With r²SCAN, we obtain for Fe5Mn7Sc (Cm) a nearest-neighbour spacing d(Fe–Fe) of 2.37 angstrom, a nearest-neighbour spacing d(Mn–Mn) of 2.43 angstrom, a nearest-neighbour Mn–Fe distance of 2.47 angstrom and a nearest-neighbour Sc–Mn distance of 2.87 angstrom.

With r²SCAN, we obtain for Ag5GaPd2 (Pbam) a nearest-neighbour Pd–Ga distance of 2.57 angstrom and a nearest-neighbour spacing d(Ag–Ag) of 2.77 angstrom.

With r2SCAN+rVV10, we obtain for K2PmSe4Sm (P2/m) a nearest-neighbour Sm–Se distance of 2.93 angstrom, a nearest-neighbour Pm–Se distance of 2.95 angstrom and a nearest-neighbour K–Se distance of 3.28 angstrom.

With r²SCAN, we obtain for BGe2V5 (I4/mcm) a nearest-neighbour spacing d(B–B) of 2.25 angstrom, a nearest-neighbour spacing d(V–V) of 2.25 angstrom, a nearest-neighbour V–B distance of 2.30 angstrom and a nearest-neighbour V–Ge distance of 2.49 angstrom.

With r²SCAN, we obtain for CaCu2LaO5 (P4/mmm) a nearest-neighbour Cu–O distance of 1.91 angstrom, a nearest-neighbour Ca–O distance of 2.46 angstrom and a nearest-neighbour La–O distance of 2.71 angstrom.

Calculations on Fe3NiPt6 (P2_1/m) with r²SCAN yield a nearest-neighbour Ni–Pt distance of 2.58 angstrom and a nearest-neighbour Fe–Pt distance of 2.61 angstrom.

With r²SCAN, we obtain for Na14Mg2O9 (P-3) a nearest-neighbour Mg–O distance of 2.00 angstrom and a nearest-neighbour Na–O distance of 2.32 angstrom.

With r2SCAN+rVV10, we obtain for C8H11FeO5 (P2_1/m) a nearest-neighbour H–O distance of 0.97 angstrom, a nearest-neighbour H–C distance of 1.09 angstrom, a nearest-neighbour C–O distance of 1.26 angstrom and a nearest-neighbour Fe–O distance of 1.96 angstrom.

With r²SCAN, we obtain for Cu3GaLa2 (Pmm2) a nearest-neighbour Cu–Ga distance of 2.50 angstrom, a nearest-neighbour spacing d(Cu–Cu) of 2.53 angstrom and a nearest-neighbour La–Cu distance of 3.14 angstrom.

Calculations on C12H12Ag2N8Zn (P-42_1c) with r2SCAN+rVV10 yield a nearest-neighbour C–H distance of 1.08 angstrom, a nearest-neighbour C–N distance of 1.34 angstrom, a nearest-neighbour Zn–N distance of 1.97 angstrom and a nearest-neighbour Ag–N distance of 2.07 angstrom.

Calculations on C12H10Br3N3O2 (P-1) with r2SCAN+rVV10 yield a nearest-neighbour C–Br distance of 1.89 angstrom and a nearest-neighbour H–Br distance of 2.27 angstrom.

Calculations on CuKSSeTeTi (P2_1/m) with r²SCAN yield a nearest-neighbour Cu–Se distance of 2.44 angstrom, a nearest-neighbour Ti–S distance of 2.48 angstrom, a nearest-neighbour Cu–Te distance of 2.55 angstrom and a nearest-neighbour K–S distance of 3.23 angstrom.

With r²SCAN, we obtain for Ag5Ca2Zn (Cmcm) a nearest-neighbour Ag–Zn distance of 2.56 angstrom, a nearest-neighbour spacing d(Ag–Ag) of 2.73 angstrom and a nearest-neighbour Ca–Ag distance of 3.15 angstrom.

With r2SCAN+U, we obtain for F7LiO3V3 (P1) a nearest-neighbour V–O distance of 1.61 angstrom, a nearest-neighbour V–F distance of 1.81 angstrom and a nearest-neighbour Li–F distance of 1.83 angstrom.

With r²SCAN, we obtain for HfZr3Si2 (Fmm2) a nearest-neighbour spacing d(Si–Si) of 2.63 angstrom, a nearest-neighbour Hf–Si distance of 2.81 angstrom and a nearest-neighbour Zr–Si distance of 2.81 angstrom.

With r²SCAN, we obtain for Mo5NbTa2 (I4/mmm) a nearest-neighbour spacing d(Mo–Mo) of 2.76 angstrom, a nearest-neighbour Nb–Mo distance of 2.76 angstrom and a nearest-neighbour Ta–Mo distance of 2.78 angstrom.

With r2SCAN+U+rVV10, we obtain for Cl4InMnNa (P2_1/m) a nearest-neighbour Mn–Cl distance of 2.35 angstrom, a nearest-neighbour Na–Cl distance of 2.78 angstrom and a nearest-neighbour In–Cl distance of 2.97 angstrom.

With r²SCAN, we obtain for C3Dy2O9 (I2_13) a nearest-neighbour C–O distance of 1.27 angstrom and a nearest-neighbour Dy–O distance of 2.34 angstrom.

With r2SCAN+U, we obtain for CaNp4O12 (C2/m) a nearest-neighbour Np–O distance of 1.92 angstrom and a nearest-neighbour Ca–O distance of 2.41 angstrom.

With r²SCAN, we obtain for Ge4La3Pd2Pt2 (Immm) a nearest-neighbour Pd–Ge distance of 2.49 angstrom, a nearest-neighbour Pt–Ge distance of 2.50 angstrom, a nearest-neighbour La–Pd distance of 3.24 angstrom and a nearest-neighbour La–Ge distance of 3.27 angstrom.

Calculations on K3LiSe2 (Ibam) with r2SCAN+rVV10 yield a nearest-neighbour Li–Se distance of 2.70 angstrom and a nearest-neighbour K–Se distance of 3.18 angstrom.

With r2SCAN+rVV10, we obtain for HfK4Te4 (P4_2/nmc) a nearest-neighbour Hf–Te distance of 2.71 angstrom and a nearest-neighbour K–Te distance of 3.52 angstrom.

With r²SCAN, we obtain for C3Ge3Ti4V2 (C2/c) a nearest-neighbour V–C distance of 2.04 angstrom, a nearest-neighbour Ti–C distance of 2.12 angstrom and a nearest-neighbour V–Ge distance of 2.66 angstrom.

With r²SCAN, we obtain for C14 Laves phase CsNa2 (P6_3/mmc) a nearest-neighbour spacing d(Na–Na) of 3.86 angstrom and a nearest-neighbour Cs–Na distance of 4.61 angstrom.

Calculations on Ca2Pd4Zn5 (Fmmm) with r²SCAN yield a nearest-neighbour Pd–Zn distance of 2.55 angstrom and a nearest-neighbour Ca–Pd distance of 3.09 angstrom.

With r²SCAN, we obtain for Ca3Ni2Si7 (Cmmm) a nearest-neighbour Ni–Si distance of 2.25 angstrom and a nearest-neighbour Ca–Si distance of 2.86 angstrom.

Calculations on CaLaZn2 (Fm-3m) with r²SCAN yield a nearest-neighbour Ca–Zn distance of 3.21 angstrom and a nearest-neighbour La–Zn distance of 3.21 angstrom.

Calculations on Al2Ca3Pd4 (C2/m) with r²SCAN yield a nearest-neighbour Pd–Al distance of 2.50 angstrom and a nearest-neighbour Ca–Pd distance of 2.95 angstrom.

With r²SCAN, we obtain for FePtRhZn (F-43m) a nearest-neighbour Fe–Pt distance of 2.61 angstrom, a nearest-neighbour Fe–Rh distance of 2.61 angstrom and a nearest-neighbour Rh–Zn distance of 2.61 angstrom.

Calculations on NpTe2 (P4/nmm) with r2SCAN+rVV10 yield a nearest-neighbour spacing d(Te–Te) of 3.16 angstrom and a nearest-neighbour Np–Te distance of 3.25 angstrom.

Calculations on Cu5SnGe (P4/mmm) with r²SCAN yield a nearest-neighbour Cu–Ge distance of 2.42 angstrom, a nearest-neighbour spacing d(Cu–Cu) of 2.67 angstrom and a nearest-neighbour Cu–Sn distance of 2.67 angstrom.

With r2SCAN+U, we obtain for AsCuIrO6 (C2/c) a nearest-neighbour As–O distance of 1.84 angstrom, a nearest-neighbour Ir–O distance of 1.90 angstrom and a nearest-neighbour Cu–O distance of 2.01 angstrom.